Simulation summary

PBEsol+D3(BJ) run on Al3B5N8 (Cm, no. 8), -1% uniaxial strain along [100] finished: calculated band gap Eg = 3.10 eV
DFT (PBE) run on Cr2SiO4 (chromous orthosilicate) (Fddd, no. 70), +3% uniaxial strain along [001] finished: calculated band gap Eg = 1.57 eV
r2SCAN meta-GGA run on In8N7P (Cm, no. 8) finished: calculated band gap Eg = 0.00 eV
r2SCAN meta-GGA run on AlAs2Ga2P (Imm2, no. 44), +2.4% uniaxial strain along [001], other dimensions held finished: calculated band gap Eg = 1.38 eV
PW91 run on Mn3InC (Pm-3m), no spin finished: calculated band gap Eg = 0.00 eV
HSE06@PBE run on B2CaLi4O6 (Pnnm, no. 58), -1.5% biaxial strain in the (100) plane finished: calculated band gap Eg = 6.57 eV
DFT (PBEsol) run on HgZnTe2 (R3m), +2.4% biaxial strain in the (11-20) plane finished: calculated band gap Eg = 0.00 eV
GW (G₀W₀@PBE) run on MgO2Zn (P3m1, no. 156) finished: calculated band gap Eg = 3.71 eV; vs measured: Mg0.5Zn0.5O (alloy): band gap = 4.5 eV (film, metastable solid solution)
HSEsol run on CdMg3O4 (Pm-3m, no. 221) finished: calculated band gap Eg = 2.51 eV
HSE06@PBE run on CsI (Fm-3m) finished: calculated band gap Eg = 4.94 eV; vs measured: CsI (phase not stated): band gap = 6.2 eV (Tl-activated, approximate)
PBE0 run on rutile (titanium(IV) oxide), +0.5% biaxial strain in the (001) plane finished: calculated band gap Eg = 4.08 eV; vs measured: unstrained TiO2 (rutile, P42/mnm): band gap = 3.0 eV (bulk)
DFT (PBEsol) run on Ge4Si3Sn (Amm2, no. 38), -3% biaxial strain in the (010) plane, other dimensions held finished: calculated band gap Eg = 0.00 eV
PBE0@PBE run on Hg2Te3Zn (C2, no. 5), +2% biaxial strain in the (100) plane finished: calculated band gap Eg = 1.46 eV
TPSS run on BaPbHf2O6 (P4/mmm) finished: calculated band gap Eg = 3.51 eV
PBEsol+D3(BJ) run on GaIn2SeTe2 (Immm, no. 71) finished: calculated band gap Eg = 0.00 eV
rSCAN run on cubic SrTiO3 (Pm-3m) finished: calculated band gap Eg = 2.24 eV; vs measured: band gap = 3.2 eV (298 K)